According to MACE-MPA-0 (machine-learned potential), orthorhombic Ni5CoOsMn [Pmm2] has a shear modulus (Hill average) of 103.3 GPa, a Young's modulus (Hill average) of 265.6 GPa, a Poisson's ratio (Hill average) of 0.285, a longitudinal speed of sound in a polycrystal of 5.699 km/s, a transverse speed of sound in a polycrystal of 3.124 km/s and an elastic Debye temperature of 456.6 K.

According to SevenNet-0+D3(BJ) (machine-learned potential), tetragonal Sn2HfBa3O9 [P4/mmm] has a volume of 14.5 Å³ per atom.